Calculated properties

HSE06 on r²SCAN geometries run on a-InGaZnO4 at a low density of 5.53 g/cm³, O atom (bonded to 1 Ga and 2 Zn; 3.91 Å from the defect) at interstitial H (charge +1; as a hydroxyl; nearest metals In at 2.5 Å, Zn at 2.6 Å, Zn at 2.8 Å, Ga at 2.9 Å and Zn at 3.2 Å) (remark: such values missed their lab check; a learned potential made the glass) finished: NQCC C_Q for ¹⁷O = 4.84 MHz